First-principles data

TaRh<sub>4</sub>In<sub>3</sub> (P4/mmm) by DFT (r2SCAN) → interband contribution to ε<sub>2</sub> at 3 eV 12, interband contribution to ε<sub>2</sub> at 5 eV 10
CuOsF<sub>7</sub> (Imma) by DFT (r2SCAN) → shortest Cu–F bond length 1.84 Å, shortest Os–F bond length 1.86 Å
Y2CoCu3Ga4 (P-4m2) by DFT (r2SCAN) → maximum local spin magnetic moment μ<sub>spin</sub> within a sphere 1.56 Bohr magnetons
Ga2SnBr6 (R3) by hybrid DFT (HSE06) → calculated VBM–CBM gap 3.18 eV
C6H12Cl4N2O2Sn (P-1) by hybrid DFT (HSE06) → calculated direct band gap 5.30 eV, calculated band gap in the presence of spin-orbit coupling 5.15 eV, calculated minimum direct band gap with spin-orbit coupling 5.30 eV
Mg<sub>2</sub>NiAu<sub>4</sub> (I4/mmm) by DFT (r2SCAN) → abs. cross section per particle volume (small sphere in water, 400–700 nm) 16 μm²/μm³, abs. cross section per particle volume (small sphere in water, 700–1350 nm) 3.9 μm²/μm³
Ca<sub>5</sub>Ge<sub>3</sub>O (I4/mcm) by hybrid DFT (HSE06) → calculated direct band gap 0.30 eV
(VO)<sub>2</sub>F<sub>4</sub>·3H<sub>2</sub>O (C2/c) by r²SCAN+U+rVV10 → ∂E<sub>g</sub>/∂p -9.5 meV/GPa, calculated band-gap deformation potential dE_g/d ln V 0.34 eV, calculated slope of the minimum direct gap vs. ln(V/V<sub>0</sub>) 0.21 eV, volume dependence of the magnetic moment, ∂ln m/∂ln V 0.12, modulus of hydrostatic compression 36.0 GPa